[PBEsol ΔSCF on r²SCAN+rVV10 geometries] hydroxylated β-Ga2O3(010) surface with 5.8 terminal and 5.8 bridging OH groups per nm², surface Ga atom (bonded to 4 O, and to O of the adsorbate; 1.9 Å below the adsorbate-free surface's top heavy atom) beside the adsorbed product of the step OH* + EtOH → OEt* + H2O, adsorption density 0.73 nm⁻² (remark: its lab check passed, but had no case like this; the product may have lower forms): gallium 2p3/2 core-electron binding energy shift (ΔCEBE) from the same level in the substrate = 0.09 eV